Mg2ZnO3 (space group Immm), +2% biaxial strain in the (010) plane by PET-MAD-S 1.6 (machine-learned potential) -> atomic volume 9.7 Å^3/atom
ZrTe$_{2}$ (space group P6$_{3}$/mmc) by rVV10 -> atomic volume 32.0 Å^3/atom